DFT results

| crystal | theory | remark | thermodynamic threshold (T = 0 K) [eV] |
|---|---|---|---|
| gas-phase ion-pair formation e⁻ + YCp3 → YCp2⁺ + Cp⁻ + e⁻ | ωB97M-V//ωB97X-D3(BJ) | not checked against measurements | 7.06 |
| gas-phase dissociative ionization e⁻ + Ga(SiMe3)Cl2 → GaCl2 + SiMe3⁺ + 2 e⁻ | ωB97M-V//ωB97X-D3(BJ) | not checked against measurements | 9.24 |
| AlCl(NiPr2)⁻ formation by electron attachment to gas-phase AlCl2(NiPr2) with loss of a neutral chlorine atom | r2SCAN-D4//ωB97X-D3(BJ) | not checked against measurements | 3.47 |
| ionizing electron–ZrO(OH)2 collision producing ZrO(OH) + OH⁺ + 2e in the gas phase | ωB97M-V//ωB97X-D3(BJ) | not checked against measurements | 18.29 |
| PdF2⁻ formation by electron attachment to gas-phase PdF3 with loss of a neutral fluorine atom | B2GP-PLYP-D3(BJ)//ωB97X-D3(BJ) | not checked against measurements | -1.72 |
| formation of the Ga(AsH3)⁺/H⁻ ion pair in electron collisions with free GaH(AsH3) molecules | B2GP-PLYP-D3(BJ)//ωB97X-D3(BJ) | not checked against measurements | 7.57 |
| the gas-phase ion-pair formation e⁻ + Al(OMe)3 → Al(OMe)2⁺ + OCH3⁻ + e⁻ | CCSD(T)//ωB97X-D3(BJ) | not checked against measurements | 10.23 |
| the gas-phase dissociative ionization e⁻ + NbF5(OH2) → NbF4(OH2) + F⁺ + 2 e⁻ | ωB97M-V//ωB97X-D3(BJ) | not checked against measurements | 22.74 |
| electron-induced loss of a singly charged iodine cation from gas-phase SiHClI2 leaving neutral SiHClI and 2 free electrons | B2GP-PLYP-D3(BJ)//ωB97X-D3(BJ) | not checked against measurements | 13.30 |
| the gas-phase dissociative ionization e⁻ + Mo(CO)(PH3) → Mo(PH3)⁺ + CO + 2 e⁻ | PBE0-D3(BJ)//ωB97X-D3(BJ) | not checked against measurements; a ground state's spin is unsure; the neutral has a lower form | 7.11 |
| electron-induced loss of a singly charged iodine cation from gas-phase SiBr3I leaving neutral SiBr3 and 2 free electrons | B2GP-PLYP-D3(BJ)//ωB97X-D3(BJ) | not checked against measurements | 13.21 |
| gas-phase dissociative electron attachment e⁻ + Zr(OEt)4 → Zr(OEt)3 + OEt⁻ | ωB97M-V//ωB97X-D3(BJ) | not checked against measurements | 3.26 |